First-principles data

Task: estimate the r2SCAN+rVV10 result for monoclinic Tl2PbPuBr8 [P2/m, #10].
Answer: average volume per atom 37.2 Å^3/atom

Q: What does r2SCAN+rVV10 shifted to the HSE06 gap give for triclinic Mg(CH2N5)2·4H2O [P-1, #2]?
A: The refractive index (589 nm, 16° from c) is 1.49, the real part of the refractive index at 589 nm with the electric field 27° off the a axis is 1.74 and the RI at 589 nm (vibration direction 57° from b) is 1.76.

Q: What does r²SCAN give for monoclinic La2YScP4 [P2/m, #10]?
A: The elastic tensor component C44 is 63.6 GPa, the elastic tensor component C55 is 64.8 GPa, the elastic tensor component C66 is 53.4 GPa, the elastic tensor component C15 is -15.0 GPa, the elastic tensor component C25 is 15.6 GPa and the elastic tensor component C35 is 0.9 GPa.

Q: What does r²SCAN give for orthorhombic KSF5 [Pnma, #62]?
A: The m*_DOS (electrons) is 1.4 mₑ, the CB effective density of states at 300 K is 4.3e+19 cm^-3, the energy separation to the next conduction band is 0.45 eV, the hole effective mass m_h* is 13 mₑ, the effective hole mass for density of states calculations is 15 mₑ and the N_V (300 K) is 1.4e+21 cm^-3.

Q: What does r²SCAN give for tetragonal Y5Ir4Sn [P4/mmm, #123]?
A: The E_form is -0.85 eV/atom.

Q: What does HSE give for monoclinic Na2Sr3CeS6 [C2/m, #12]?
A: The calculated bandgap is 2.40 eV.

Task: estimate the r2SCAN+U result for monoclinic FeAs2O7 [C2, #5].
Answer: electric field gradient V_zz at Fe -0.52 ×10²¹ V/m², quadrupole asymmetry parameter for iron 0.50, electric field gradient V_zz at As 9.80 ×10²¹ V/m², quadrupole asymmetry parameter for arsenic 0.14, As quadrupolar coupling magnitude 73.7 MHz and highest zero-field quadrupole resonance frequency of the As nuclei 36.9 MHz

Task: estimate the r²SCAN result for tetragonal Ti3FeNi2 [P4/mmm, #123].
Answer: E_form -0.30 eV/atom